DFT results

compound, system, functional, remark, result
gaseous ZrEtCl3, name: trichloro(ethyl)zirconium, ωB97X-D3(BJ), -, Zr–C distance (center to ligand) 2.166 Å; Zr–Cl distance (center to ligand) 2.333 Å; θ(C–Zr–Cl) 105 °; smallest Cl–Zr–Cl bond angle 113 °; ∠(Cl–Zr–Cl)_max 114 °
gaseous Zr(iPr)Cl3⁻, "doublet, anion of: trichloro(isopropyl)zirconium", ωB97X-D3(BJ), -, Zr–C distance (center to ligand) 2.255 Å; Zr–Cl distance (center to ligand) 2.444 Å; smallest C–Zr–Cl bond angle 95 °; θ_max(C–Zr–Cl) 124 °; smallest Cl–Zr–Cl bond angle 105 °; ∠(Cl–Zr–Cl)_max 135 °
gaseous Zr(iBu)(OMe)3, -, PBE0-D3(BJ), -, "r(Zr-C) between the central atom and the ligand 2.254 Å; r(Zr-O) between the central atom and the ligand 1.921 Å; intrinsic atomic orbital charge on the central Zr 1.54 e; q_Bader(Zr), central atom 2.51 e"
gaseous Zr(CH2Ph)(NMe2)3, -, PBE0-D3(BJ), -, "r(Zr-C) between the central atom and the ligand 2.297 Å; r(Zr-N) between the central atom and the ligand 2.032 Å; intrinsic atomic orbital charge on the central Zr 1.36 e; q_Bader(Zr), central atom 2.32 e"
gaseous ZrMe, -, PBE0-D3(BJ), a ground state's spin is unsure, "r(Zr-C) between the central atom and the ligand 2.158 Å; intrinsic atomic orbital charge on the central Zr 0.32 e; q_Bader(Zr), central atom 0.54 e"
gaseous ZrPhCl3, name: trichloro(phenyl)zirconium, ωB97X-D3(BJ), -, Zr–C distance (center to ligand) 2.165 Å; Zr–Cl distance (center to ligand) 2.327 Å; smallest C–Zr–Cl bond angle 106 °; θ_max(C–Zr–Cl) 107 °; smallest Cl–Zr–Cl bond angle 111 °; ∠(Cl–Zr–Cl)_max 113 °
gaseous Zr(nPr)(OMe)3, -, PBE0-D3(BJ), -, "r(Zr-C) between the central atom and the ligand 2.242 Å; r(Zr-O) between the central atom and the ligand 1.922 Å; intrinsic atomic orbital charge on the central Zr 1.55 e; q_Bader(Zr), central atom 2.51 e"
gaseous ZrMe⁻, "triplet, anion of: methylzirconium", ωB97X-D3(BJ), -, internuclear separation R(Zr–C) 2.273 Å